Simulation summary

| Crystal | Space group | Theory | Re(ε) at 633 nm | Absorptive part ε2 of the complex permittivity for 633 nm light |
|---|---|---|---|---|
| Zr2Pt2Cu2InAl | P-4m2 | DFT-r2SCAN | 1.6 | 16 |